## NaBZrO4 (I-4)
HISS results
calculated energy band gap: 6.7 eV

## ordered Mg0.2Zn0.8S0.2Se0.8 (I-4m2), +2% uniaxial strain along [001], other dimensions held
r2SCAN meta-GGA results
remark: without LO-TO splitting
highest optical phonon frequency at Γ: 341 cm-1